Task: estimate the r²SCAN result for Sc₂Mg₃Ge [Pm, no. 6].
Answer: formation energy from the elements -0.18 eV per atom

Task: estimate the PET-OMat-S (machine-learned potential) result for NbPt₈ [I4/mmm, no. 139].
Answer: formation energy from the elements -0.39 eV per atom

Task: estimate the HSE06 result for Ta₃Sc₂S₆ [R32, no. 155].
Answer: formation energy from the elements -1.39 eV per atom

Task: estimate the r²SCAN result for AuSbTe [C2/m, no. 12].
Answer: formation energy from the elements -0.07 eV per atom